Task: estimate the ωB97X-D3(BJ) result for gaseous ZrH(iPr)3⁺ (doublet, rearranged, cation of: hydridotriisopropylzirconium).
Answer: Hirshfeld charge q(Zr) 0.49 e and unpaired spin population on zirconium from Hirshfeld analysis 0.11

Q: What does ωB97X-D3(BJ) give for gaseous ZrH(vinyl)3⁻ (doublet, rearranged, anion of: hydridotrivinylzirconium)?
A: The Hirshfeld charge q(Zr) is 0.42 e and the unpaired spin population on zirconium from Hirshfeld analysis is 0.64.